Simulation summary

Within r2SCAN molecular dynamics, the recoil ejection of AlCl3 from the surface of HCl-modified (5.4 nm⁻²) reconstructed a-Al2O3 surface with OH (COM kick to AlCl3 along the outward normal, E_recoil = 5.273 eV, 1 Al-O bond to slab, group's Al at depth 1.57 Å from topmost atom, A_cell = 1.11 nm², T = 0 K, one run) (remark: may be off, as the trajectory didn't conserve energy well; a learned potential made the glass) is found to have a normal component of the AlCl3 kinetic energy after 19.3 fs of 4.21 eV, a normal component of the AlCl3 kinetic energy after 41.8 fs of 2.66 eV, a normal component of the AlCl3 kinetic energy after 73.3 fs of 1.09 eV, a normal component of the AlCl3 kinetic energy after 158.8 fs of 0.03 eV, a normal component of the AlCl3 kinetic energy after 337.3 fs of 0.07 eV and a normal component of the AlCl3 kinetic energy after 464.8 fs of 0.17 eV.